We ran DFT (r2SCAN) on Sr4Ti5P2O9 [P4/mbm] (no spin) and found that its mean atomic volume is 13.7 Å³/atom.

We ran optB88-vdW on Ge$_5$Te$_4$I$_2$ [Cm, monoclinic] and found that its mass density is 5.56 g/cc.